DFT results

## potassium cobalt oxide KCoO2 (P4/nmm), +1% biaxial strain in the (001) plane
LDA results
remark: not the ground state
maximum atom-resolved spin moment: 2.828 Bohr magnetons

## Mg3Mn3Se4Te2 (P3m1), +2% biaxial strain in the (0001) plane
AM05+U results
remark: not the ground state
maximum atom-resolved spin moment: 4.590 Bohr magnetons